At the r²SCAN+rVV10 level, Fm-3m PbS(111) on C2/c Bi2Se3O10(100) shows a work of separation of 0.24 J/m2, a smallest cross-interface atomic separation of 2.84 Å and a dipole-induced potential shift at the interface of -0.78 eV.
At the r²SCAN+rVV10 level, lanthanum aluminate (100) (Pm-3m) on silver(III) oxide (010) (Fdd2) shows a work of separation of 1.94 J/m2, a smallest cross-interface atomic separation of 1.85 Å and a dipole-induced potential shift at the interface of -0.16 eV.
According to r²SCAN+rVV10, molybdenum disulfide (0001) (R3m) on InGaAs2(112) (P-4m2) [zincblende (110)] has a work of separation of 0.25 J/m2, a smallest cross-interface atomic separation of 3.30 Å and a dipole-induced potential shift at the interface of 0.14 eV.
At the r²SCAN+rVV10 level, a cadmium(0001)/platinum silicide (210) (MnP type) stack shows a work of separation of 1.63 J/m2, a Wad (capped at 2γ_metal) of 0.92 J/m2, a contact angle of 0 ° and a film–substrate separation of 1.79 Å.
At the r²SCAN+rVV10 level, Pm-3m Ca3SnO(110) on Fm-3m CaF2(110) shows a work of separation of 1.04 J/m2, a smallest cross-interface atomic separation of 2.21 Å and a dipole-induced potential shift at the interface of 1.32 eV.
According to r²SCAN+rVV10 with HSE06 band edges, niobium(100)/1L molybdenum ditelluride (remark: the sheet didn't stay whole; this method failed a lab check: a barrier's change between two contacts, against spectra) has an electron injection barrier of 0.644 eV and a hole injection barrier of 0.732 eV.
According to HSE06+SOC, the indium phosphide/In0.5Al0.3125Ga0.1875As0.875P0.125 heterojunction on InP(001) has a CBO (second layer − the first layer) of 0.056 eV, a VBO (first layer − the second layer) of -0.250 eV, a computed bandgap of the first layer of 1.384 eV and a computed bandgap of the second layer of 1.190 eV.
According to r²SCAN+rVV10, AlGaN2(010) (Pmc2_1) on cobalt(10-11) (P6_3/mmc) (remark: this method missed its lab check) has a bulk-crystal DC dielectric constant of the film material in the thickness direction of 8.62 and a high-frequency relative permittivity ε∞ of the film's bulk crystal along the interface normal of 4.74.
According to a dielectric-dependent hybrid+SOC, β-Al0.5Ga1.5O3/β-Al1.5In0.25Ga0.25O3 on β-Al1.5In0.25Ga0.25O3(010) (remark: this method failed a lab check: barrier for holes) has a VBO (first layer − the second layer) of 0.299 eV.
At the r²SCAN+rVV10 level, pentamolybdenum trisilicide (110) (I4/mcm) on indium phosphide (110) (F-43m) (remark: this method failed a lab check: work of separation) shows a work of separation of 2.49 J/m2.
According to HSE06+SOC, Zn0.625Cd0.375S/Zn0.875Mg0.125S0.5Se0.5 on Zn0.625Cd0.375S(001) has a CBO (second layer − the first layer) of 0.416 eV, a VBO (first layer − the second layer) of -0.322 eV, a computed bandgap of the first layer of 2.737 eV and a computed bandgap of the second layer of 2.831 eV.
At the r²SCAN+rVV10 with HSE06 band edges level, an Y5Si3(0001) (P6_3/mcm)/potassium lanthanum sulfide (0001) (R-3m) stack (remark: this method failed a lab check: a barrier's change between two metals on one substrate) shows an electron injection barrier of 0.31 eV and a hole injection barrier of 3.13 eV.